Simulation summary

rev-vdW-DF2 predicts that As2Se5 (Fdd2) (remark: doubtful: it relaxed to a cell whose proportions differ from the given one's by over 8%) has a transverse speed of sound in a polycrystal of 0.833 km/s and an elastic Debye temperature of 89.66 K.

Measurements on AlP (F-43m) find a Debye temperature of 687 K (300 K). DFT-PBE gives wurtzite AlP (P63mc) a transverse speed of sound in a polycrystal of 4.441 km/s and an elastic Debye temperature of 534.2 K.

DFT (LDA) predicts that ordered AlP0.5As0.5 (R3m) has a transverse speed of sound in a polycrystal of 3.824 km/s and an elastic Debye temperature of 457.8 K.

Experiment gives Cu2S (α, orthorhombic) a Debye temperature of 300 K. DFT-r2SCAN predicts that Cu2S (Pn-3m) (remark: doubtful) has a transverse speed of sound in a polycrystal of 0.635 km/s and an elastic Debye temperature of 80.01 K.

DFT-PBE gives InGa2N3 (Imm2) a transverse speed of sound in a polycrystal of 3.602 km/s and an elastic Debye temperature of 506.7 K.

PET-MAD-S 1.6 (machine-learned potential) gives Sc2InAlN4 (R3m) (R3m configuration, 30% heteroatomic pairs) a transverse speed of sound in a polycrystal of 4.966 km/s and an elastic Debye temperature of 740.3 K.

MACE-MPA-0 (machine-learned potential) gives LiInTe2 (Fd-3m) a transverse speed of sound in a polycrystal of 1.736 km/s and an elastic Debye temperature of 190.3 K.

DFT-PBEsol gives ThAl (Cmcm) a transverse speed of sound in a polycrystal of 2.021 km/s and an elastic Debye temperature of 227.4 K.